DFT results

Formula; Symmetry; Functional; Interband part of Im ε(ω) at a photon energy of 3 eV; Interband part of Im ε(ω) at a photon energy of 5 eV
monoclinic Ti2Pd2Cu3; No. 12; r²SCAN; 20; 8.1